Calculated properties

Q: What does r2SCAN meta-GGA give for Cu3NbSeS3 (R3m, #160)?
A: The convex hull distance ΔE_hull is 0.0 meV per atom, the cohesive energy of the solid is 4.38 eV/atom and the ρ_calc is 4.51 g/cc.

Task: estimate the HSE06 + spin-orbit coupling result for valence-band holes in AlV3O9 (C2/c, #15) (remark: The holes are so heavy that they may hop rather than move in bands, which the calculation assumes).
Answer: peak thermoelectric power factor per relaxation time at 300 K 9.8 ×10¹⁰ W/(m K² s), peak thermoelectric power factor per relaxation time at 600 K 11 ×10¹⁰ W/(m K² s) and peak thermoelectric power factor per relaxation time at 900 K 11 ×10¹⁰ W/(m K² s)

Task: estimate the r2SCAN meta-GGA result for M'-thulium tantalate (calculated at 300 K).
Answer: κ_L 6.0 W/m-K, phonon thermal conductivity of the isotopically pure crystal 6.0 W/m-K, κ_lat (grain size 100 nm) 4.4 W/m-K, phonon thermal diffusivity D_ph 2.3 mm²/s, ρc_v 2.65 MJ/(m³ K) and anharmonic phonon line width in % of frequency (heat-capacity-weighted average) 2.1

Q: What does r2SCAN meta-GGA give for double perovskite Sr2HoNbO6 (calculated at 600 K)?
A: The 50% quantile of the κ_L-weighted phonon frequency distribution is 60 cm-1 and the 90% quantile of the κ_L-weighted phonon frequency distribution is 216 cm-1.

Q: What does r2SCAN meta-GGA give for Ba2CuOsO6 (I4/mmm, #139) (remark: may be too low, without LO-TO splitting)?
A: The phonon cutoff frequency is 680 cm-1.

Q: What does r2SCAN meta-GGA give for LaPdCuAl5 (Imm2)?
A: The Eliashberg coupling constant λ is 0.36, the Σλ_ν/λ for the three lowest phonon branches (ν = 1–3) is 28 %, the SC transition temperature (Tc) is 0.13 K, the superconducting Tc from anisotropic theory is 0.15 K, the T_c^McMillan is 0.15 K and the superconducting transition temperature from the Allen–Dynes formula is 0.15 K.

Task: estimate the r2SCAN meta-GGA result for PtGeS (Pca21, #29).
Answer: Ge–S nearest-neighbor distance 2.33 Å and Pt–Ge nearest-neighbor distance 2.46 Å

Task: estimate the r2SCAN meta-GGA result for YZnPO (R-3m, #166) (calculated at 600 K).
Answer: phonon thermal conductivity along the a axis 4.6 W/m-K, lattice thermal conductivity along the b axis 4.6 W/m-K and phonon thermal conductivity parallel to c 2.9 W/m-K

Task: estimate the r²SCAN+U result for tavorite lithium iron fluorosulfate (P-1, #2).
Answer: S–O nearest-neighbor distance 1.46 Å, Li–F nearest-neighbor distance 1.85 Å and Fe–F nearest-neighbor distance 1.99 Å

Q: What does HSE06 + spin-orbit coupling give for holes in AgCu2PSe4 (I-42m)?
A: The absolute Seebeck coefficient S(T = 300 K) at doping level N = 1e+18 cm⁻³ is 411 μV/K, the absolute Seebeck coefficient S(T = 300 K) at doping level N = 1e+19 cm⁻³ is 233 μV/K, the absolute Seebeck coefficient S(T = 300 K) at doping level N = 1e+20 cm⁻³ is 142 μV/K and the absolute Seebeck coefficient S(T = 300 K) at doping level N = 1e+21 cm⁻³ is 75 μV/K.

Task: estimate the r²SCAN + spin-orbit coupling result for ScInTe3 (Cmc21, #36) (remark: The undoped crystal's own electrons and holes change the coefficient by 10 μV/K or more up to 10¹⁸ per cm³ at 600 K and up to 10¹⁹ at 900 K, and the second set's often at heavier doping and lower temperature too. Those values hang on the gap, and on giving electrons and holes the same relaxation time. r2SCAN usually makes a gap too narrow. HSE06 gives these bands a gap of 0.86 eV).
Answer: intrinsic conductivity per unit relaxation time (σ/τ) at T = 300 K 0.00016 ×10¹⁸ per Ω m s, intrinsic conductivity per unit relaxation time (σ/τ) at T = 600 K 0.049 ×10¹⁸ per Ω m s and intrinsic conductivity per unit relaxation time (σ/τ) at T = 900 K 0.42 ×10¹⁸ per Ω m s

Task: estimate the r²SCAN+rVV10 result for C6H6N2O8U (Pc, #7).
Answer: average on-site force constant of U 775 N/m, average on-site force constant of C 820 N/m, average on-site force constant of O 405 N/m, average on-site force constant of N 627 N/m and average on-site force constant of H 232 N/m

Q: What does r2SCAN meta-GGA give for Ba2AgScO4 (P4/mmm, #123) (calculated at 300 K)?
A: The a-axis lattice thermal conductivity of a single 100 nm grain is 3.0 W/m-K, the κ_L along b in a single 100 nm grain is 3.0 W/m-K and the intragranular κ_lat along the c axis (grain size 100 nm) is 2.0 W/m-K.

Q: What does r²SCAN + spin-orbit coupling give for valence-band holes in SrBiO3 (C2/m, #12) (remark: The undoped crystal's own electrons and holes change the coefficient by 10 μV/K or more up to 10¹⁸ per cm³ at 600 K and up to 10¹⁹ at 900 K, and the second set's often at heavier doping and lower temperature too. Those values, of which some even have their sign reversed, hang on the gap, and on giving electrons and holes the same relaxation time. r2SCAN usually makes a gap too narrow. HSE06 gives these bands a gap of 0.97 eV)?
A: The absolute Seebeck coefficient S(T = 900 K) at doping level N = 1e+18 cm⁻³ is -89 μV/K, the absolute Seebeck coefficient S(T = 900 K) at doping level N = 1e+19 cm⁻³ is 242 μV/K, the absolute Seebeck coefficient S(T = 900 K) at doping level N = 1e+20 cm⁻³ is 336 μV/K and the absolute Seebeck coefficient S(T = 900 K) at doping level N = 1e+21 cm⁻³ is 146 μV/K.

Q: What does r²SCAN + spin-orbit coupling give for rhombohedral tungsten disulfide (remark: The undoped crystal's own electrons and holes change the coefficient by 10 μV/K or more up to 10¹⁸ per cm³ at 900 K, and the second set's often at heavier doping and lower temperature too. Those values hang on the gap, and on giving electrons and holes the same relaxation time. r2SCAN usually makes a gap too narrow. HSE06 gives these bands a gap of 1.45 eV)?
A: The intrinsic Seebeck coefficient along the a axis at 600 K is -98 μV/K, the intrinsic Seebeck coefficient along the a axis at 900 K is -94 μV/K, the undoped c-axis Seebeck coefficient at 600 K is -124 μV/K and the undoped c-axis Seebeck coefficient at 900 K is -63 μV/K.

Q: What does r2SCAN meta-GGA give for BaYSi4N7 (P63mc, #186) (calculated at 600 K)?
A: The frequency below which phonons contribute 50% of κ_L in 100 nm grains is 87 cm-1 and the frequency below which phonons contribute 90% of κ_L in 100 nm grains is 460 cm-1.

Q: What does r2SCAN meta-GGA give for Cr2N (dichromium nitride) (P-31m, #162) (calculated at 600 K)?
A: The phonon thermal conductivity along the a axis is 11 W/m-K, the lattice thermal conductivity along the b axis is 11 W/m-K and the phonon thermal conductivity parallel to c is 13 W/m-K.

Task: estimate the r²SCAN+rVV10 result for Th3P4-type La3Te4.
Answer: vibrational Helmholtz free energy at 50 K 16 meV per atom, vibrational Helmholtz free energy at 100 K 8 meV per atom, vibrational Helmholtz free energy at 200 K -23 meV per atom, vibrational Helmholtz free energy at 298 K -66 meV per atom, vibrational Helmholtz free energy at 600 K -242 meV per atom and vibrational Helmholtz free energy at 1000 K -536 meV per atom

Q: What does r2SCAN meta-GGA give for La3AuO6 (P2/m, #10)?
A: The strongest IR peak position is 260 cm-1, the integrated intensity of the strongest infrared absorption band is 1401 km/mol, the total integrated IR intensity is 8128 km/mol and the frequency of the highest polar LO mode is 660 cm-1.

Q: What does r²SCAN+U and HSE06 give for Sr2MnSi2O7 (P-421m) (remark: signs depend on the cell's orientation)?
A: The piezoelectric charge coefficient d14 is -0.7 pC/N and the piezoelectric charge coefficient d36 is -3.1 pC/N.

Task: estimate the r²SCAN+U result for BaInMoF6 (P-3, #147) (remark: has imaginary modes; without LO-TO splitting).
Answer: highest optical phonon frequency at Γ 499 cm-1

Q: What does r²SCAN+rVV10 give for Ag2GeTe3 (Cmc21, #36)?
A: The mean phonon frequency ⟨ω⟩ for Ag atoms is 79 cm-1, the mean phonon frequency ⟨ω⟩ for Ge atoms is 171 cm-1 and the mean phonon frequency ⟨ω⟩ for Te atoms is 106 cm-1.

Task: estimate the r²SCAN + spin-orbit coupling result for electron carriers in HfNiSi (Pnma, #62) (remark: The undoped crystal's own electrons and holes change the coefficient by 10 μV/K or more up to 10²¹ per cm³ at 300 K, up to 10²¹ at 600 K and up to 10²¹ at 900 K, and the second set's often at heavier doping and lower temperature too. Those values hang on the overlap, and on giving electrons and holes the same relaxation time. HSE06 gives these bands no gap).
Answer: absolute Seebeck coefficient S(T = 900 K) at doping level N = 1e+18 cm⁻³ -52 μV/K, absolute Seebeck coefficient S(T = 900 K) at doping level N = 1e+19 cm⁻³ -53 μV/K, absolute Seebeck coefficient S(T = 900 K) at doping level N = 1e+20 cm⁻³ -58 μV/K and absolute Seebeck coefficient S(T = 900 K) at doping level N = 1e+21 cm⁻³ -88 μV/K

Task: estimate the r²SCAN+rVV10 and r²SCAN result for WMoSe4 (Cmm2).
Answer: Raman shift of the strongest line 251 cm-1, Raman peak area percent (strongest line) 70, scattering efficiency per unit path length and solid angle of the strongest Raman peak 2800 ×10⁻⁹ per cm per sr, differential Raman cross section per unit volume summed over all lines 4100 ×10⁻⁹ per cm per sr and average electronic contribution to the dielectric constant 12.00